Simulation summary

## MgIn2TiS6 (R3)
DFT-PBEsol results
average volume per atom: 20.3 Å^3/atom

## CoPtSi<sub>2</sub> (Pmc2<sub>1</sub>), +2.4% uniaxial strain parallel to [100]
DFT-r2SCAN results
density of states within about 0.2 eV of the Fermi energy: 0.162 states/eV per atom

## Br<sub>6</sub>Pb<sub>2</sub>Zn (I4/mmm)
DFT (LDA) results
softest optical mode frequency at q = 0 (negative if unstable): -54.31 cm⁻¹

## In4Ga2P5As (Pm), -1% biaxial strain in the (100) plane
optB88-vdW results
calculated band gap: 0.20 eV

## ordered NaTa<sub>0.5</sub>Nb<sub>0.5</sub>O<sub>3</sub> (R-3)
SevenNet-0 (machine-learned potential) results
ΔE<sub>f</sub>: -2.56 eV per atom

## CHfSiSn (Pmm2), in the GeSiCSn lattice
DFT-PBE results
mean NN distance: 2.115 Å
⟨d⟩ from the Hf site to its 4 NNs: 2.670 Å

## AuBr<sub>6</sub>Cs<sub>2</sub>Tl (Fm-3m), in the Cs<sub>2</sub>TlBiBr<sub>6</sub> lattice
DFT-PBE results
mean NN distance: 3.112 Å
⟨d⟩ from the Au site to its 6 NNs: 2.751 Å

## CsMgBr3 (P63/mmc), on the lattice of CsCdBr3
DFT-PBE results
mean NN distance: 2.970 Å
⟨d⟩ from the Mg site to its 6 NNs: 2.725 Å